First-principles data

Task: estimate the LDA result for planar-constrained hexagonal h-AlN with 8.33% of the cations replaced by Lu (on a wurtzite-phase (0001) template at -3% epitaxial strain, single quasirandom Al₄₄Lu₄N₄₈ supercell) (remark: not checked against measurements).
Answer: energy difference from the wurtzite film, E − E_film(wurtzite) 638.6 meV per formula unit

Task: estimate the HSE06 on r²SCAN+rVV10 geometries result for planar-constrained hexagonal h-Al₀.₆₇Sc₀.₃₃N with 16.7% of the cations replaced by B (on a wurtzite-phase (0001) template at +1% epitaxial strain, single quasirandom Al₂₄Sc₁₆B₈N₄₈ supercell) (remark: not checked against measurements).
Answer: energy difference from the wurtzite film, E − E_film(wurtzite) 183.0 meV per formula unit

Q: What does LDA give for planar-constrained hexagonal h-AlN with 16.7% of the cations replaced by Gd (on a wurtzite-phase (0001) template at -2% epitaxial strain, single quasirandom Al₄₀Gd₈N₄₈ supercell) (remark: not checked against measurements)?
A: The energy difference from the wurtzite film, E − E_film(wurtzite) is 536.0 meV per formula unit.

Task: estimate the RPA@r²SCAN on r²SCAN+rVV10 geometries result for layered hexagonal AlN, held flat (lattice-matched in plane to wurtzite (0001), biaxially strained by -3%) (remark: not checked against measurements).
Answer: energy difference from the wurtzite film, E − E_film(wurtzite) 699.9 meV per formula unit